First-principles data

r2SCAN predicts that Cu₂Au(001) [#63] has a work function of 4.72 eV.

PBEsol gives Ba₃Sn₅(111) [#63] a work function of 2.49 eV.

PBEsol gives Li₂Cu₃Ga(022̄1) [#166] a work function of 3.97 eV.

r2SCAN predicts that Fe₄Co(121) [#87] has a work function of 4.91 eV.

r2SCAN gives the (20-21) surface of CaNi2Zn3 [P6/mmm] (no spin) a work function of 4.00 eV.

r2SCAN gives Sm₂C₂Te(111) [#12] a work function of 2.98 eV.

r²SCAN+rVV10 predicts that Sc₅Ge₃(0001) [#193] has a work function of 2.70 eV.

optB86b-vdW predicts that the (001) surface of HfTaSe [P4/nmm] has a work function of 4.18 eV.

r2SCAN predicts that the (100) surface of Zr2NbSi2 [P4/mbm] has a work function of 3.90 eV.

r2SCAN gives NbPd₆Cd(112) [#123] a work function of 4.77 eV.

r2SCAN gives the (11-20) surface of LiGaGe [P63mc] a work function of 4.11 eV.

r2SCAN gives LiTi₄N₅(001) [#87] a work function of 3.31 eV.

r2SCAN gives α-pentatantalum trisilicide(310) [#140] a work function of 4.12 eV.

r2SCAN predicts that the (103) surface of ZrCo2Si2 [I4/mmm] (no spin) has a work function of 4.50 eV.

r2SCAN gives Ca₂Mg₂Al₁₅(011̄2) [#166] a work function of 3.87 eV.

r2SCAN gives Hf₂NbC₂(131) [#15] a work function of 3.75 eV.

r²SCAN+rVV10 predicts that ordered ThMg₁.₅Cd₀.₅(112̄0) [#194] has a work function of 3.78 eV.

r2SCAN gives NiCu₂Zn(221) [#123] (no spin) a work function of 4.59 eV.

optB88-vdW predicts that the (001) surface of SbTeSe4 [P2/m] has a work function of 5.63 eV.

r2SCAN gives the (001) surface of Cu7Ge3 [C2/m] a work function of 4.73 eV.

r2SCAN gives ScAu₄(121) [#87] a work function of 4.66 eV.

r2SCAN predicts that the (310) surface of Th2ScGa2 [P4/mbm] has a work function of 3.51 eV.

r²SCAN+rVV10 gives CaPdPb(101) [#62] a work function of 3.23 eV.

r2SCAN gives Zr₂GeTe(101̄2) [#194] a work function of 3.32 eV.

r²SCAN+rVV10 predicts that Sc₂GeN(101̄0) [#194] has a work function of 3.29 eV.

r2SCAN predicts that RuIn₂(011) [#70] has a work function of 4.38 eV.

r²SCAN+rVV10 gives PdIn₂(110) [#225] a work function of 4.43 eV.

PBEsol predicts that Y₂Co₃Si(202̄5) [#166] (no spin) has a work function of 3.43 eV.

r2SCAN gives NbGe(121) [#71] a work function of 4.18 eV.

r2SCAN predicts that Th₃Cu₄P₄O₂(107) [#139] has a work function of 3.62 eV.

r²SCAN+rVV10 gives the (102) surface of CaAg2Bi2 [P4/nmm] a work function of 3.91 eV.

r2SCAN predicts that ThMgAu₂(211) [#225] has a work function of 3.36 eV.